Computed values

Task: estimate the LAK on r2SCAN geometries result for an In atom (bonded to 4 O; to 5 O without the defect; 2.55 Å from the defect) at an O vacancy holding one H (charge +1; as H on metal; the missing O was bonded to 3 In and 1 Ga; nearest metals Ga at 1.9 Å, In at 2.3 Å, In at 2.4 Å, In at 2.5 Å and In at 3.0 Å) in low-density a-InGaZnO4 model with ρ = 5.53 g·cm⁻³ (remark: such values missed their lab check, which had only other elements; a learned potential made the glass).
Answer: ¹¹⁵In quadrupolar coupling constant C_Q -255 MHz